Simulation summary

When ordered BiOI<sub>0.5</sub>Cl<sub>0.5</sub> (P4/nmm, tetragonal) (temperature: 300) is calculated with r2SCAN+rVV10, the c-axis lattice thermal conductivity at 300 K from the Boltzmann transport equation with r2SCAN is 0.59 W/m·K.
When a (211) slab of barium technetium oxide (Ba<sub>4</sub>Tc<sub>6</sub>O<sub>19</sub>) (I23, cubic) is calculated with r2SCAN, the surface energy is 0.71 J/m^2.
We ran r2SCAN+rVV10 on mercury tungsten molybdenum selenide (HgWMoSe<sub>4</sub>) (P2<sub>1</sub>/m, monoclinic) and found that its E<sub>form</sub> is -0.57 eV atom⁻¹.
When a (011) slab of tantalum vanadium nickel boride (TaVNiB<sub>2</sub>) (Imm2, orthorhombic) (spin-restricted) is calculated with r2SCAN, the surface energy is 3.37 J/m^2.
We ran r2SCAN+U on VMo<sub>3</sub>O<sub>11</sub>F (P1, triclinic) and found that its total magnetic moment per atom is 0.00 μB per atom.
We ran r2SCAN+rVV10 on Ba<sub>2</sub>SnO<sub>2</sub>S<sub>2</sub> (I4/mmm, tetragonal) and found that its V/N is 20.7 Å³ per atom.
We ran r2SCAN+U on CuScO3 (Pnma) and found that its bulk modulus B<sub>0</sub> is 196 GPa.
We ran HSE06 on ordered CuInTe<sub>0.5</sub>S<sub>1.5</sub> (C2, monoclinic) and found that its computed minimum direct energy gap is 1.16 eV, its computed band gap in the presence of spin-orbit coupling is 1.10 eV, its density is 5.11 g/cm^3 and its energy relative to competing phases is 29 meV per atom.